PBEsol gives the (001) surface of Ta6Mo in C2/m (14.5 Å film) a computed E_gap of 0.00 eV.
PBE+D3(BJ) gives a neutral Mo vacancy (site 2 of 3) in WMo3S8 in Pmm2 (24-atom cell) (remark: doubtful: the moment doesn't fit the electron count, so bands are partly filled on this k-mesh) a net spin magnetisation per cell of 1.811 Bohr magnetons and a maximum spin magnetic moment on a single atom of 0.245 Bohr magnetons.
PET-OMat-S+D3(BJ) (machine-learned potential) gives Zn2Hg2CdMg3Te8 in C2, #5 a shear sound speed (polycrystalline) of 1.595 km s⁻¹ and an elastic-constant Debye temperature T_D of 167.3 K.
GFN1-xTB (tight binding) gives neutral interstitial Li in 1T-TiSe2 (-3.6% biaxial strain in the (0001) plane, 27-atom supercell) (remark: doubtful: it relaxed to a cell whose proportions differ from the given one's by over 8%) a DOS near E_F (about ±0.4 eV) of 0.790 states/eV per atom.